First-principles data

DFT-PBEsol predicts that InAl₅P₂As₄ in P3m1 (biaxial ε_∥ = -1%, (0001) plane) has an average electron effective mass of 0.33 m0.